Calculations on AgRu2(P2O7)2 (P-1, no. 2) with DFT (r2SCAN) yield a mean Bader charge (Ag) of 0.77 e, a mean Bader charge (Ru) of 1.90 e, a mean Bader charge (P) of 3.88 e and a mean Bader charge (O) of -1.43 e.

With hybrid DFT (HSE06), we obtain for CdInF3 (C2/m) a calculated band gap of 1.5 eV.

With DFT (r2SCAN), we obtain for Sc4TeSe2 (Cmcm, no. 63) a reflectance (450 nm) of 37 %, a reflectance (550 nm) of 51 %, a reflectance (633 nm) of 54 % and a reflectance (650 nm) of 54 %.

Calculations on Y2Au2Al3 (C2/m, no. 12) with DFT (r2SCAN) yield a field gradient Vzz (Y) of -3.22 ×10²¹ V/m² and a field gradient's asymmetry (Y) of 0.99.

With r²SCAN+U, we obtain for NiAlCrO4 (P4_1, no. 76) a mean Bader charge (Ni) of 1.33 e, a mean Bader charge (Al) of 2.58 e, a mean Bader charge (Cr) of 1.85 e and a mean Bader charge (O) of -1.44 e.

With DFT (r2SCAN), we obtain for Mg3Rh13 (Amm2) a formation energy of -0.1 eV per atom.

Calculations on Y4Te3S4 (C2/m, no. 12) with r²SCAN+rVV10 shifted to the HSE06 gap yield a refractive index at long wavelengths of 2.76, an electronic permittivity of 7.61, a refractive index at 589 nm of 3.38, a birefringence at long wavelengths of 0.400, a birefringence at 589 nm of 1.366 and an onset of direct absorption at 1 per μm of 2.10 eV.

With DFT (r2SCAN), we obtain for Ca2NiCu3Sn4 (P-4m2, no. 115) a mean Bader charge (Ca) of 1.42 e, a mean Bader charge (Ni) of -0.49 e, a mean Bader charge (Cu) of -0.46 e and a mean Bader charge (Sn) of -0.25 e.

Calculations on CaTaAsO6 (P-31c, no. 163) with r²SCAN + spin-orbit coupling yield a valence spin splitting of 0.00 meV, a valence spin splitting coefficient α of 0.00 eV Å, a conduction spin splitting of 0.00 meV and a conduction spin splitting coefficient α of 0.00 eV Å.

Calculations on Zr6NiPb2 (P-62m, no. 189) with DFT (r2SCAN) yield an absorption of a small sphere in water (400 to 700 nm) of 15 μm²/μm³ and an absorption of a small sphere in water (700 to 1350 nm) of 5.3 μm²/μm³.

With DFT (r2SCAN), we obtain for Ni6GaGe (Fm-3m, no. 225) a calculated band gap of 0.0 eV.

With DFT (r2SCAN), we obtain for La2IrCu3Sn4 (P-4m2, no. 115) a calculated band gap of 0.0 eV.